Simulation summary

crystal; symmetry; system; functional; remark; highest Γ-point phonon frequency [cm^-1]
C9H8INO2S; P-1; -; HSE06+D3(BJ); without LO-TO splitting; 3169
Ba₄Ga; I4/m; -; PET-OMAD-S (machine-learned potential); without LO-TO splitting; 113
ReFe₅Ni; R3m; -; MACE-MPA-0 (machine-learned potential); without LO-TO splitting; 210
BaZnC₂O₆; R3̄m; -; MACE-MPA-0 (machine-learned potential); without LO-TO splitting; 1363
CS14; R-3m; at 4.5 GPa; PBEsol+D3(BJ); without LO-TO splitting; 1519
PaRu₂In; Fm3̄m; (001)-plane biaxial strain: +0.8%; PET-MAD-S 1.6 (machine-learned potential); without LO-TO splitting; 166
FeRhPtAu₅; Pmm2; -; DFT-PBEsol; without LO-TO splitting; 193
Hf₃RuRh₂; P4/mmm; -; MACE-MPA-0 (machine-learned potential); without LO-TO splitting; 159
ordered Hg₀.₅Cd₀.₅S₀.₅Te₀.₅; R3m; (0001) in-plane biaxial strain of +2%, no out-of-plane cell relaxation; DFT-PBEsol; without LO-TO splitting; 247
Sr2SnI6; R-3m; -; PET-OMAD-S+D3(BJ) (machine-learned potential); without LO-TO splitting; 168
Hf₄Mo; C2/m; -; PET-OMAD-S (machine-learned potential); without LO-TO splitting; 188
ordered Hf₀.₅Zr₀.₅; P6̄m2; (0001)-plane biaxial strain: +2%; SevenNet-l3i5 (machine-learned potential); without LO-TO splitting; 119
Gd3MgCd12; P-6m2; -; PET-OMat-S (machine-learned potential); without LO-TO splitting; 152
GdCoC₂; Cc; -; SevenNet-l3i5 (machine-learned potential); without LO-TO splitting; 1305
ScNi; Pm3̄m; -; DFT-r2SCAN; without LO-TO splitting; 202
CoNi₃Cu₄; R3m; -; MACE-MPA-0 (machine-learned potential); without LO-TO splitting; 264
Mn6SSe4Te; P3m1; -; MACE-MPA-0 (machine-learned potential); without LO-TO splitting; 261
Cd₃Be₂S₃Te₂; I4̄m2; -; PET-OMAD-S (machine-learned potential); without LO-TO splitting; 492
YPd2Tl3; P6/mmm; -; DFT-PBEsol; without LO-TO splitting; 190
ordered Si₀.₅Sn₀.₅; F4̄3m; (111) in-plane biaxial strain of +1.5%, no out-of-plane cell relaxation; DFT-PBEsol; without LO-TO splitting; 337
Ni₈In₂Sb; C2/m; -; SevenNet-0 (machine-learned potential); without LO-TO splitting; 382
BeZrIrAl; F4̄3m; -; MACE-MPA-0 (machine-learned potential); without LO-TO splitting; 380
B2 Mo₀.₅W₀.₅; -; -; HSE12s; without LO-TO splitting; 194
UReB₃; P6₃/mmc; -; DFT-PBEsol; without LO-TO splitting; 965